{"compound": "cubic Rb2GeVF6", "space_group": "Fm-3m", "method": "r2SCAN+U", "formation energy [eV/atom]": -2.75}
{"compound": "trigonal Cs3IBr2", "space_group": "P-3m1", "method": "HSE06 hybrid DFT", "calculated band gap [eV]": 4.97}
{"compound": "orthorhombic CaAuAl", "space_group": "Pnma", "method": "r2SCAN meta-GGA", "colour CIELAB (L*)": 77, "colour CIELAB (a*)": 3, "colour CIELAB (b*)": -4, "colour CIELAB (C*)": 5}
{"compound": "tetragonal Ca4Se3S", "space_group": "P4/mmm", "method": "r2SCAN+rVV10", "electron density of states mass [m_e]": 0.95, "effective density of conduction states at 300 K [per cm³]": 2.3e+19, "distance to the next conduction band [eV]": 0.00, "hole mass [m_e]": 0.75, "hole density of states mass [m_e]": 1.2, "effective density of valence states at 300 K [per cm³]": 3.5e+19}